Computed values

Formula; Case; Functional; Remark; Result
ferroelectric orthorhombic hafnium oxide; Na_{Hf} defect; r2SCAN; -; unpaired electrons (charge +1) 0.0
α-cristobalite SiO2(101) at a single-silanol coverage of 4.9 groups/nm²; "etch step (*O)2SnF2 + HF(g) + H2O(g) → (*O)SnF3···*OH + H2O(g) (HF adding across the Sn-O back bond, with H2O as the proton's relay; once the site has reacted with 1 HF; Sn in place of the reacting Si atom; the site also has a dative bond to *OH), periodic slab with a lateral area of 1.63 nm²"; rev-vdW-DF2//r2SCAN+rVV10; not checked against measurements; co-adsorption energy of both molecules before reaction (negative if bound) -1.65 eV